Simulation summary

| Crystal | Space group | Method | Formation energy from the elements [eV per atom] |
|---|---|---|---|
| KSnTe$_{2}$ | #140 | vdW-DF-cx | -0.64 |